Compound & Space group & Functional & Modulus of rigidity (G) [GPa] & E-modulus [GPa] \\
\hline
SrAlGe & P-6m2 & r2SCAN & 39 & 94 \\
Ca2AsCl & R-3m & r2SCAN & 21 & 53 \\
EuIrGa2 & Cmcm & r2SCAN & 29 & 77 \\
matlockite-type EuIF & - & r²SCAN+rVV10 & 17 & 42 \\